* TaPd2Ni (P4/mmm): HSE06 hybrid DFT density of states within about 0.2 eV of the Fermi level 0.564 states/eV per atom, spin polarisation near the Fermi level 83.08 %, largest spin moment on one atom 0.473 μB
* ZnHg3SeTe3 (No. 25): DFT (PBEsol) volume 31.3 Å³ per atom
* MoCu3Zn2 (P4/mmm): DFT (PBEsol) resistivity at 300 K 10.5 μΩ cm
* MgK2H3F (No. 71), P = 1.5 GPa: r2SCAN meta-GGA calculated smallest direct gap 4.569 eV
* HfMgN2 (No. 141), ε_[100] = +2.4%, uniaxial: r2SCAN meta-GGA volume 11.2 Å³ per atom
* molybdenum boron carbide (No. 38): DFT (PBEsol) volume 9.9 Å³ per atom
* SnCaRb2O4 (No. 10): r2SCAN meta-GGA mean distance from Rb to its 6 nearest neighbours 2.871 Å
* Sn3CGe2 (I-4m2): HSE06 hybrid DFT calculated band gap 0.00 eV
* ZrYAs2 (No. 166): PET-OMAD-S (machine-learned potential) (remark: without LO-TO splitting) highest zone-center phonon frequency 234 cm⁻¹
* Ag4TeS7 (No. 1), +1.2% (001) biaxial strain: r2SCAN meta-GGA (remark: without LO-TO splitting) highest zone-center phonon frequency 437 cm⁻¹
* Al2Ca2Se5 (No. 164): r²SCAN+D3(BJ) calculated smallest direct gap 1.385 eV
* CaB2SiS6 (P1): DFT (PBEsol) formation energy -0.86 eV per atom